Compound & Functional & Remark & Minimum adatom–Cu distance in the ground-state adsorption geometry [angstrom] & Δz from the clean surface's topmost atom, at the most stable binding site [angstrom] & Bader charge at the lowest-energy site [e] & Magnitude of the Hirshfeld atomic spin population N↑ − N↓ of the adatom at the minimum-energy site [μ_B] \\
\hline
single Mo adatom on Cu(111) with Sb in a quarter of its top layer & r2SCAN+rVV10 & functionals disagree on its spin; the added element's arrangement is assumed & 2.62 & 1.33 & 0.50 & 3.55 \\